Computed values

1. hydrogen-passivated Si<sub>0.5</sub>Ge<sub>0.5</sub>(100)-2×1 surface with a single H bonded to every dimer atom, etch step (*GeH)(*Si)2SiF + HF(g) + H2O(g) → (*GeH)(*Si)SiF2 + *SiH + H2O(g) (HF breaking the Si-Si back bond, with H2O as the proton's relay), at the Si that starts bonded to F at 1.62, Si at 2.35, Si at 2.36 and Ge at 2.46 Å, whose 2.36 Å bond breaks, 1.22 nm² cell: transition-state theory on rev-vdW-DF2//r²SCAN+rVV10 (remark: r2SCAN+rVV10 missed its lab check on barriers; one random arrangement of the alloy) common logarithm of the rate coefficient in s⁻¹ for crossing the barrier from the adsorbed state at 25 °C -7.7, common logarithm of the rate coefficient in s⁻¹ for crossing the barrier from the adsorbed state at 250 °C 0.2, common logarithm of the rate coefficient in s⁻¹ for crossing the barrier from the adsorbed state at 600 °C 4.4
2. Si(001)-(2×1):H with non-rebonded SB steps, reaction SiCl4(g) + H* → SiCl3* + HCl(g) (exchange with a surface group; the two bonds swap partners) at a surface Si atom at a step's edge, 4.73 nm² cell: transition-state theory on HSE06-D3(BJ)//r²SCAN+rVV10 (remark: not checked against measurements) log10 of the rate coefficient in s⁻¹ for crossing the barrier out of the adsorbed state at 800 °C 1.3, log10 of the rate coefficient in s⁻¹ for crossing the barrier out of the adsorbed state at 1000 °C 3.1
3. hydroxylated (101) surface of α-cristobalite SiO<sub>2</sub>, 4.9 OH nm⁻², all single silanols, reaction O-Hf(OEt)3* → O-HfH(OEt)2* + MeCH=O (β-hydride elimination; following O-H* + Hf(OEt)4 → O-Hf(OEt)3* + EtOH; the grafted Hf is bonded to one O and one OH of the surface), 1.63 nm² cell: transition-state theory on RPBE//r²SCAN+rVV10 (remark: not checked against measurements; the products lie above the transition state; the saddle may be that of another motion) log k (base 10, s⁻¹), 100 °C -10.6, log k (base 10, s⁻¹), 200 °C -5.7, log k (base 10, s⁻¹), 300 °C -2.5, log k (base 10, s⁻¹), 400 °C -0.2